MnCoTi₂O₆ (space group R3)
functional: r2SCAN meta-GGA
remark: not the ground state
magnetic moment per atom: 0.60 μB per atom

nickel (Ni) (space group I4/mmm)
functional: AM05
magnetic moment per atom: 0.59 μB per atom
lab value: Ni (Fm-3m): saturation moment per atom 0.606 μB (extrapolated to 0 K)

Ba₄AlFeNb₂O₁₂ (space group Amm2), under uniaxial strain of +1.5% in the [010] direction
functional: PBEsol+U
magnetic moment per atom: 0.25 μB per atom

Ru₂Ni₂Cd₃B₂ (space group P4/mmm)
functional: DFT (PBE)
magnetic moment per atom: 0.00 μB per atom